Computed values

We ran optB88-vdW on ordered Ga0.2In0.8P0.8As0.2 (R3m, No. 160) (remark: doubtful: the gap is so narrow that the bands may be crossed or inverted) and found that its calculated bandgap is 0.02 eV.
When TaNbSe5 (I4mm, No. 107) (4 GPa) is calculated with WC, the electronic density of states near the Fermi level (within about 0.2 eV) is 0.474 states/eV per atom.